Task: estimate the r²SCAN+D3(BJ)-ATM result for the (001) surface of rock-salt ScN [Fm-3m] (6.8 Å film).
Answer: VBM depth below vacuum 3.6 eV

Q: What does SevenNet-0 (machine-learned potential) give for antimony at the tellurium position in trigonal Cd₃SSeTe [P3m1, no. 156] (substitution level 1/4)?
A: The substitution energy is 0.9 eV.

Q: What does DFT-LDA give for P substituting for N in TaN [P63/mmc] (1 in 18)?
A: The electronic density of states near the Fermi level (within about 0.4 eV) is 0.186 states/eV per atom.

Task: estimate the SCAN result for a neutral vacant zinc site in tetragonal beryllium zinc oxide Be₃ZnO₄ [I4̄2m, no. 121] (biaxial ε∥ = +0.5% on (001), 32 atoms/cell).
Answer: total spin moment per cell 2 μ_B and largest local spin magnetic moment μ_spin 0.426 μ_B

Task: estimate the GGA-PBE result for cubic vanadium germanide VGe₃ [Pm3̄n, no. 223].
Answer: a-axis length 5.094 Å

Q: What does optB88-vdW give for arsenic at the nitrogen position in tetragonal In₂NSb [P4̄m2, no. 115] (substitution level 1/8)?
A: The electronic density of states near the Fermi level (within about 0.4 eV) is 0.392 states/eV per atom.

Q: What does HSE06@PBE give for Sb substituting for Sn in SnSi2O6 [C2] (1 in 4)?
A: The calculated max. energy gap near EF is 2.322 eV, the calculated highest occupied to lowest unoccupied eigenvalue gap is 1.741 eV, the total spin moment per cell is 1 μ_B and the largest local spin magnetic moment μ_spin is 0.200 μ_B.

Q: What does GGA-PBE give for a neutral tin-on-hafnium antisite defect (14-fold site) in trigonal intermetallic Hf₁₀CuSn₇ [P3̄1m, no. 162] (36-atom cell, chemical potentials of the pure elements)?
A: The defect formation enthalpy ΔHf is 1.3 eV.

Q: What does PBE0@PBE give for a free-standing 2D crystal of monoclinic BiSbTe₃ [P2₁/m, no. 11] (layer number N = 1)?
A: The calculated Eg (direct) is 2.019 eV.

Task: estimate the GGA-PBE result for spinel ZnGa2O4 [Fd-3m].
Answer: heat of formation -1.8 eV per atom

Q: What does PW91 give for monoclinic intermetallic Au₃CuSn₄(100) [C2/m, no. 12] (thickness t = 5.5 Å)?
A: The E_surf is 0.9 J m-2.

Q: What does GGA-PBEsol give for a thin (0001)-oriented layer of intermetallic Pt₂Rh (~14 Å thick ({111} of the parent cubic lattice), outermost Pt replaced by Ir)?
A: The electronic density of states near the Fermi level (within about 0.2 eV) is 1.651 states/eV per atom.

Q: What does GGA-PBE give for alpha-PbO2-type germanium dioxide(100) [Pbcn, no. 60] (thickness t = 8.7 Å)?
A: The calculated energy band gap is 1.8 eV.
Experimentally, bulk GeO2 (rutile, P42/mnm) has a band gap of 4.68 eV.

Q: What does GGA-PBEsol give for indium at the silver position in tetragonal intermetallic RuNiAgAl₂ [I4mm, no. 107] (substitution level 1/5)?
A: The substitution energy is -0.2 eV.

Q: What does r²SCAN give for bismuth at the tin position (site 1 of 2) in orthorhombic intermetallic Ag₂Cu₃NiSn₂ [Amm2, no. 38] (with 12.5% bismuth)?
A: The electronic density of states near the Fermi level (within about 0.4 eV) is 0.362 states/eV per atom.

Q: What does PW91 give for tetragonal titanium ruthenium oxide TiRuO₄(110) [I4₁md, no. 109] (thickness t = 6.9 Å)?
A: The calculated energy band gap is 0.0 eV.